{"compound": "orthorhombic potassium trifluoroargentate(II)", "space_group": "Pnma", "system": "(100) face, 9.2 Å film", "method": "PBEsol", "DOS within ~0.2 eV of EF [states/eV per atom]": 0.237}
{"compound": "triclinic Ba₈ZnGa₂", "space_group": "P1̄", "system": "point defect Hᵢ×, 33-atom cell, from the pure elements", "method": "r²SCAN", "formation energy [eV]": -0.81}
{"compound": "tetragonal BaSrRu₂O₆", "space_group": "I4̄2m", "system": "point defect Nb_Ru, 1 in 6", "method": "MACE-MPA-0 (machine-learned potential)", "substitutional energy [eV]": -6.29}
{"compound": "Y5PtAu4", "space_group": "P4/mmm", "system": "(110) surface, 5.0 Å film", "method": "HSE06", "calculated electronic band gap [eV]": 0.00}
{"compound": "trigonal Ba₃SrNb₂O₉", "space_group": "P3̄m1", "system": "point defect Lu_Ba (12-fold site), 1 in 9", "method": "r²SCAN", "remark": "doubtful: the cell's symmetry or starting geometry may have kept it from a lower structure", "substitutional energy [eV]": 1.77}
{"compound": "CaYCu2Ge2", "space_group": "P-3m1", "method": "HSE06", "DOS within ~0.4 eV of EF [states/eV per atom]": 0.359}
{"compound": "monoclinic TlAu₃O₆", "space_group": "C2/m", "system": "point defect Pb_Au (site 2 of 2), 1 in 9", "method": "rVV10", "substitutional energy [eV]": -1.15}
{"compound": "monoclinic Ba₃CaRu₂O₈Cl", "space_group": "Cm", "system": "middle pair", "method": "r²SCAN", "remark": "doubtful: the cells may be in different spin or electronic states, so their differences needn't come from the stated change", "pair interaction energy E_int (negative values indicate attraction) [eV]": -1.961}
{"compound": "orthorhombic HgZnSSe", "space_group": "P222₁", "system": "(110) face, 16.3 Å film", "method": "Stillinger-Weber (force field)", "surface formation energy [J m-2]": 0.78}
{"compound": "rhombohedral lithium hafnium chloride", "space_group": "R3̄", "system": "atomically thin sheet, 3 layers", "method": "rVV10", "ionization potential (IP) [eV]": 8.13}
{"compound": "ScTaRuIr", "space_group": "F-43m", "system": "neutral Ta vacancy, 32-atom cell", "method": "PBEsol", "DOS within ~0.4 eV of EF [states/eV per atom]": 0.636}
{"compound": "monoclinic TiSbSe₄", "space_group": "C2/m", "system": "atomically thin sheet, 3 layers", "method": "r²SCAN+rVV10", "remark": "doubtful", "vacuum work function [eV]": 5.72}
{"compound": "KSmF4", "space_group": "Pnma", "system": "(001) surface, 7.7 Å film", "method": "HSE06", "ionization potential (IP) [eV]": 7.78}
{"compound": "Ba₂OHI", "system": "(100) thin film, about 12 Å thick (on the ordered crystal's own axes)", "method": "sX-LDA", "calculated minimum direct band gap [eV]": 3.777}
{"compound": "A15 Nb₃Ir", "system": "vanadium dopant on an iridium site, 1 in 8", "method": "vdW-DF3-opt2", "DOS within ~0.4 eV of EF [states/eV per atom]": 0.808}
{"compound": "tetragonal BeHgGeSe₄", "space_group": "I4̄", "system": "point defect Ga_Ge, 1 in 5", "method": "r²SCAN", "a [Å]": 5.703, "c-axis length [Å]": 10.45, "average distance from the impurity site to the 4 nearest atoms [Å]": 2.412, "ΔV_atom/V_atom [%]": -0.091}